{"formula": "Eu2BeH6", "sg": "C2", "xc": "DFT (r2SCAN)", "site magnetic moment (max.) [μ_B]": 6.60, "magnetization [T]": 1.45, "spin polarization ratio at the Fermi energy (absolute value) [%]": 94, "energy of the lowest non-ferromagnetic order relative to the ferromagnetic state [meV per magnetic atom]": 8}